When monoclinic Mo₄O₁₁Br₂ (C2, monoclinic) is calculated with r2SCAN+rVV10, the ΔHf is -1.88 eV per atom.

We ran DFT (r2SCAN) on orthorhombic bismuth tantalate (Cmc2₁, orthorhombic) and found that its magnetic moment is 0.00 μB per atom.

When rhombohedral LuAl(BO₃)₂ (R3̄, rhombohedral) is calculated with PBE0, the calculated energy band gap is 8.55 eV.

When trigonal HfSeS (P3̄m1, trigonal) is calculated with r2SCAN+D4, the magnetic moment is 0.00 μB per atom.

We ran DFT (PBE) on UIr2B2C (I4/mmm) and found that its magnetic moment is 0.31 μB per atom.

We ran r2SCAN+rVV10 on Cs3HoS3 (C2/m) and found that its ΔHf is -1.73 eV per atom.

We ran hybrid DFT (HSE06) on Na3DyCl6 (P21/c) (remark: 4f levels left out) and found that its calculated min. direct gap is 6.76 eV.

We ran r2SCAN+rVV10 on monoclinic RbICl₄ (C2/c, monoclinic) and found that its average effective mass of the heavier carrier is 3.45 m_e and its mean effective mass ratio max(me*, mh*)/min(me*, mh*) is 1.34.